First-principles data

GW (G0W0 from PBE) run on indium phosphide, (001) biaxial strain, ε = +1% finished: calculated band gap = 0.78 eV [measured: unstrained InP (cubic (-43m), F-43m): band gap = 1.35 eV]
HSE06@PBE run on GeSb2Se2Te2, sheet finished: calculated band gap = 1.03 eV